r²SCAN run on InGaZnO₄ (amorphous, quench rate = 270 K/ps), Zn atom (bonded to 4 O; to 5 O without the defect; 2.47 Å from the defect) at an O vacancy (charge +2; the missing O was bonded to 2 In, 1 Ga and 1 Zn; nearest metals In at 2.3 Å, Zn at 2.5 Å, In at 3.0 Å, Ga at 3.3 Å and Ga at 3.4 Å) (remark: not checked against measurements; a learned potential made the glass; includes a lasting rearrangement of the glass; without the cell's charged background, about 0.2 eV higher per unit of positive charge; with the core hole its sign may differ) finished: initial-state Zn 1s binding-energy shift (relative to its element's mean in the defect-free film) = 0.86 eV, initial-state Zn 1s binding-energy shift (relative to the same atom without the defect) = 0.45 eV